hybrid DFT (HSE06) run on Au3TaSe2S2 (Cmm2, No. 35) finished: mean bond length at the S site for 4-fold coordination = 2.459 Å
DFT-LDA run on NpIrSn (P-62m) finished: net spin moment = 1.10 μ_B/atom
DFT (PBEsol) run on HfAl2Ga (F222, No. 22) (remark: doubtful: two programs disagree under PBEsol) finished: ΔH_mix relative to HfGa3 (I4/mmm) and HfAl3 (I4/mmm) = 6.114 meV atom⁻¹
PET-OMat-S (machine-learned potential) run on La2BiS (R-3m, No. 166) finished: atomic volume = 30.8 A^3/atom
DFT (PBEsol) run on Au6Ag5In (Immm) finished: bulk modulus B0 = 140 GPa
PET-MAD-S 1.6+D3(BJ) (machine-learned potential) run on rubidium hexachlorotellurate (Rb2TeCl6) (I4/m, No. 87), (1 0 1) face, film thickness 5.9 Å finished: E_surf = 0.15 J m⁻²
r2SCAN+D4 run on FrTlCl3 (Fm-3m, No. 225) finished: effective mass of electrons = 0.31 m₀
MACE-MPA-0 (machine-learned potential) run on Ti6C3S2 (C2/m, No. 12) finished: bulk modulus B0 = 142 GPa
r2SCANh run on MgCd2ZnO4 (Cm) finished: calculated widest band gap in the vicinity of the Fermi level = 1.735 eV, calculated HOMO-LUMO energy gap ΔEHL = 1.735 eV
DFT (r2SCAN) run on Ga3Al3P4As2 (Cm, No. 8), neutral antisite Ga on the As sublattice (GaAs) (site 2 of 2), 36-atom supercell, elemental reference states finished: formation energy = 3.02 eV
DFT (r2SCAN) run on WRh2Co (Ama2) finished: net spin moment = 0.26 μ_B/atom
hybrid DFT (HSE06) run on La2Au4AgGe3 (P-4m2, No. 115), neutral vacancy on the Au sublattice (VAu) (site 3 of 3), 30-atom supercell, elemental reference states (remark: doubtful: it includes the strain energy of another functional's geometry) finished: formation energy = 0.30 eV